We ran PET-OMAD-S (machine-learned potential) on ZnInGaZrN4 [Pm] and found that its wavenumber of the lowest-lying optical phonon at the Brillouin zone centre (negative if imaginary) is 93.73 cm-1.
When BaSrZn2Si2 [P-3m1] is calculated with SG4, the wavenumber of the lowest-lying optical phonon at the Brillouin zone centre (negative if imaginary) is 78.83 cm-1.
We ran optPBE-vdW on AlB2-type ZrB2 [P6/mmm] and found that its wavenumber of the lowest-lying optical phonon at the Brillouin zone centre (negative if imaginary) is 439.6 cm-1.
We ran r2SCAN meta-GGA on Mg2Si [Fm-3m] (+2% biaxial strain in the (111) plane, other dimensions held) and found that its wavenumber of the lowest-lying optical phonon at the Brillouin zone centre (negative if imaginary) is 251.4 cm-1.
We ran MACE-MPA-0 (machine-learned potential) on monoclinic Cd₂HgSe₃ [Cc] ((001)-plane biaxial strain: +1.5%, cell clamped out of plane) and found that its wavenumber of the lowest-lying optical phonon at the Brillouin zone centre (negative if imaginary) is 27.30 cm-1.
We ran MACE-MPA-0 (machine-learned potential) on AgAlSiSe4 [I-4] and found that its wavenumber of the lowest-lying optical phonon at the Brillouin zone centre (negative if imaginary) is 44.50 cm-1.
When trigonal Ba₂CdO₃ [P3̄m1] is calculated with optB88-vdW, the wavenumber of the lowest-lying optical phonon at the Brillouin zone centre (negative if imaginary) is 66.78 cm-1.
We ran PET-OMAD-S+D3(BJ) (machine-learned potential) on rhombohedral ordered MgS₀.₅Se₀.₅ [R3̄m] and found that its wavenumber of the lowest-lying optical phonon at the Brillouin zone centre (negative if imaginary) is 144.6 cm-1, its direction-averaged lattice contribution to the thermal conductivity at 300 K is 7.794 W m-1 K-1, its in-plane (⊥ c) lattice thermal conductivity at 300 K is 7.360 W m-1 K-1, its c-axis lattice thermal conductivity at 300 K is 8.662 W m-1 K-1 and its orientation-averaged phonon thermal conductivity at 300 K for isotopically pure material is 8.078 W m-1 K-1.
When D022 VPt3 [I4/mmm] (+3% biaxial strain in the (100) plane) is calculated with DFT (PBEsol), the wavenumber of the lowest-lying optical phonon at the Brillouin zone centre (negative if imaginary) is 100.8 cm-1.
When rhombohedral KIO₃ [R3m] is calculated with HSE06 hybrid DFT, the wavenumber of the lowest-lying optical phonon at the Brillouin zone centre (negative if imaginary) is 80.97 cm-1.
We ran DFT (PBEsol) on tetragonal Ca₂Ir₂ZnSi [P4mm] and found that its wavenumber of the lowest-lying optical phonon at the Brillouin zone centre (negative if imaginary) is 115.0 cm-1.
We ran DFT (PBEsol) on Nb4Rh4Ga2BiSb [I-4] and found that its wavenumber of the lowest-lying optical phonon at the Brillouin zone centre (negative if imaginary) is 93.51 cm-1.